formula; space group; theory; result; expt.
MnFeCoGe; #216; r2SCAN; "unscreened plasma energy of the conduction electrons 2.07 eV; energy of the lowest-lying plasmon 19.91 eV; total solar absorptance of an opaque surface 48 %; T_lum (film thickness 10 nm) 23 %; interband ε2 averaged over 800–2500 nm 29"; -
SmAuAs₂; #64; r2SCAN; "⟨q_Bader⟩(Sm) 1.65 e; ⟨q_Bader⟩(Au) -0.29 e; ⟨q_Bader⟩(As) -0.68 e"; -
Sc₃Pd₄Ge₂Si₂; #71; r2SCAN; worst-axis ρ0λ 31.8 ×10⁻¹⁶ Ω m²; -
Hf5Ru4Zn; P4/mmm; r2SCAN; interband ε2 averaged over 800–2500 nm 33; -
V₅W₄Al; #123; r2SCAN; "CIELAB lightness L* 79; CIELAB a* 1; CIE b* 2; chroma C* 3"; -
Cs₃TlCl₆; #14; r²SCAN+rVV10; me* 1.80 m₀; -
Pt₃Sn₄; #166; r2SCAN; "second-order elastic constant C11 173 GPa; second-order elastic constant C12 114 GPa; second-order elastic constant C13 81.6 GPa; second-order elastic constant C33 227 GPa; second-order elastic constant C44 38.9 GPa; second-order elastic constant C14 -2.2 GPa"; -
Cu₂F₃; #44; HSE06; calculated bandgap 0.00 eV; -
As₂O₃ (arsenic trioxide); #4; r²SCAN+rVV10 shifted to the HSE06 gap; "long-wavelength index of refraction 1.93; ε_inf 3.72; 589 nm refractive index 1.98; birefringence Δn at long wavelengths 0.121; birefringence at 589 nm 0.138; V-number 27"; "As2O3 (claudetite, P21/c): size of the birefringence 0.14 (greatest minus least index); As2O3 (cubic (arsenolite), Fd-3m): refractive index 1.755 (single crystal, at 589 nm)"
LaS₂Br₂; #12; r²SCAN+rVV10 shifted to the HSE06 gap; "calculated absorption threshold measured from the band-gap energy 0.04 eV; direct absorption edge (α = 10 μm⁻¹) 3.31 eV; direct contribution to the absorption coefficient at 589 nm 0.00 per μm; theoretical maximum power conversion efficiency of a 0.5 μm thick solar cell from direct absorption 5.5 %"; -
CaYAgSe₃; #12; r²SCAN shifted to the HSE06 gap; "calculated absorption threshold measured from the band-gap energy 0.74 eV; direct absorption edge (α = 10 μm⁻¹) 3.10 eV; direct contribution to the absorption coefficient at 589 nm 0.77 per μm; theoretical maximum power conversion efficiency of a 0.5 μm thick solar cell from direct absorption 14.1 %"; -
K₃LuV₂O₈; #11; HSE06; "calculated minimum direct band gap 5.17 eV; calculated band gap including spin-orbit coupling 5.10 eV"; -
Cs₄RbK₃F₈; #166; r2SCAN; "density-of-states mass of conduction electrons 0.48 m₀; NC (300 K) 8.3e+18 cm^-3; energy difference between the first and second conduction bands 0.13 eV; mh* 5.1 m₀; density-of-states mass md* for holes 9.1 m₀; hole effective density of states (Nv) at 300 K 6.9e+20 cm^-3"; -
Cs₂PtU₃O₁₂; #166; r2SCAN; "mean atoms-in-molecules (AIM) basin volume for Cs 40.1 Å^3; mean atoms-in-molecules (AIM) basin volume for Pt 12.2 Å^3; mean atoms-in-molecules (AIM) basin volume for U 14.3 Å^3; mean atoms-in-molecules (AIM) basin volume for O 15.7 Å^3"; -
BaY₂S₄; #62; r²SCAN+rVV10; splitting of the top two valence bands 0.00 eV; -
W2RhPt; Pmm2; r2SCAN; "interband contribution to ε2 at 3 eV 29; interband contribution to ε2 at 5 eV 14"; -
Cs2TaF7; C2/c; r2SCAN; volume 18.8 Å3/atom; -
LaAu₃Ge; #8; r2SCAN; worst-axis ρ0λ 18.7 ×10⁻¹⁶ Ω m²; -
C₁₃H₈N₂O₅; #2; r²SCAN+rVV10; "N 2p PDOS per atom integrated over occupied states 1.9; nitrogen 2p band centre (filled states only, valence band top at zero) -7.50 eV"; -
ZnFe₂O₄ (zinc ferrite); #160; r²SCAN+U; "mean atoms-in-molecules (AIM) basin volume for Zn 9.5 Å^3; mean atoms-in-molecules (AIM) basin volume for Fe 8.0 Å^3; mean atoms-in-molecules (AIM) basin volume for O 12.3 Å^3"; -
Y₃ZnC; #62; r2SCAN; g(EF) 0.75 per eV per atom; -
K₂TlGa₃F₁₂; #166; r2SCAN; splitting of the top two valence bands 1.85 eV; -
Bi2O3; R-3c; r2SCAN; formation enthalpy -1.24 eV atom⁻¹; Bi2O3 (monoclinic, P21/c): formation enthalpy -574 kJ/mol (298 K)
Cs₂AgClF₈; #71; r2SCAN; "energy above the ground-state hull 11 meV per atom; energy of cohesion 2.78 eV atom⁻¹; mass per unit volume 4.23 g/cc"; -